DFT results

[transition-state theory on rev-vdW-DF2//r2SCAN+rVV10] amorphous HfO2 with 6.7 OH/nm², reaction O-H* + GaMe3 → O-GaMe2* + CH4 (GaMe3 = trimethylgallium), 1.19 nm² surface unit cell, gas-phase pressure of 10 Pa (remark: this method missed its lab check on sticking probabilities; one patch of a glass that a learned potential made): log10 of the site-normalised net rate (s⁻¹) at 150 °C, parallel reactions not considered = 3.5, log10 of the site-normalised net rate (s⁻¹) at 250 °C, parallel reactions not considered = 2.5, log10 of the site-normalised net rate (s⁻¹) at 350 °C, parallel reactions not considered = 1.8, log10 of the site-normalised net rate (s⁻¹) at 450 °C, parallel reactions not considered = 1.4
[transition-state theory on optB88-vdW//r2SCAN+rVV10] Cu2O(100) with 5.6 bridging OH per nm² (a model of copper's native oxide), reaction Mo(C6H6)2 → Mo(C6H6)* + C6H6, 1.43 nm² cell, gas at 10 Pa (remark: r2SCAN+rVV10 missed its lab check on sticking probabilities; a higher saddle may lie on the way; a lower path may exist; a structure isn't fully relaxed; an unconfirmed saddle; its electronic state is in doubt; with estimated vibrations): log10 of the site-normalised net rate (s⁻¹) at 150 °C, parallel reactions not considered = -7.1, log10 of the site-normalised net rate (s⁻¹) at 250 °C, parallel reactions not considered = -5.6, log10 of the site-normalised net rate (s⁻¹) at 350 °C, parallel reactions not considered = -4.5, log10 of the site-normalised net rate (s⁻¹) at 450 °C, parallel reactions not considered = -3.7
[transition-state theory on rev-vdW-DF2//r2SCAN+rVV10] W (110), bare, reaction PhPO3H2 → C6H6O3P* + H* (by O-H scission; PhPO3H2 = phenylphosphonic acid), 1.13 nm² surface unit cell, gas-phase pressure of 10 Pa (remark: this method missed its lab check on sticking probabilities): log10 of the site-normalised net rate (s⁻¹) at 150 °C, parallel reactions not considered = 4.3, log10 of the site-normalised net rate (s⁻¹) at 250 °C, parallel reactions not considered = 4.3, log10 of the site-normalised net rate (s⁻¹) at 350 °C, parallel reactions not considered = 4.2, log10 of the site-normalised net rate (s⁻¹) at 450 °C, parallel reactions not considered = 4.2
[transition-state theory on HSE06-D3(BJ)//r2SCAN+rVV10] amorphous Si3N4 with 4.3 NH2 and 4.3 NH per nm², reaction [C2F3O2]* + Mo(CO)6 → [C2F3O2]Mo(CO)5* + CO at a full inhibitor layer of CF3COOH (bound by CF3COOH + NH2* → C2O2F3* + NH3; 3.4 per nm²), less one molecule per cell,, 1.16 nm² cell, gas at 10 Pa (remark: not checked against measurements; its edge-sharing tetrahedra may be unusually reactive; one patch of a glass that a learned potential made; the slab has a lower form; with estimated vibrations): log10 of the site-normalised net rate (s⁻¹) at 150 °C, parallel reactions not considered = -10.9, log10 of the site-normalised net rate (s⁻¹) at 250 °C, parallel reactions not considered = -8.8, log10 of the site-normalised net rate (s⁻¹) at 350 °C, parallel reactions not considered = -7.3